- a free-standing (001) film of 6 cation layers cut from polar orthorhombic (Pca21) HfO2, polar axis c, with 1 HF taken up on each face per 26 Å² cell, faces named by its polarization as cut: PBEsol on r²SCAN+rVV10 geometries (remark: not checked against measurements; the film left that phase as it relaxed, and what it became depends on the search) surface excess energy per unit area relative to the parent crystal and gaseous HF at 0 K, averaged over both sides 0.254 J/m^2, E<sub>rel</sub> w.r.t. monoclinic P21/c bulk and HF(g) at 0 K 129.1 meV per cation
- freestanding (111)-oriented ZrO<sub>2</sub> thin film 8 cation layers thick, cut from the ferroelectric orthorhombic Pca2_1 phase, polar axis ∥ c, uncapped, with in-plane lattice relaxation, areas quoted as cut: r²SCAN+rVV10 (remark: not checked against measurements; includes the effect of the field from its faces' net charge) surface excess energy per unit area relative to the parent crystal, averaged over both sides 1.668 J/m^2, E<sub>rel</sub> (reference: bulk monoclinic P21/c) 332.5 meV per cation
- freestanding (001)-oriented Hf<sub>0.5</sub>Zr<sub>0.5</sub>O<sub>2</sub> thin film 6 cation layers thick, cut from the ferroelectric orthorhombic Pca2_1 phase, polar axis c, Hf and Zr in alternate planes, at -3% biaxial strain, bare, faces named by its polarization as cut: one-shot HSE06 on r²SCAN+rVV10 orbitals and geometries (remark: not checked against measurements; the film left that phase as it relaxed, and what it became depends on the search) slab excess energy over the equally strained bulk, divided by the combined area of both faces 1.306 J/m^2, E<sub>rel</sub> (ref. bulk m-phase, P21/c, at zero strain) 498.8 meV per cation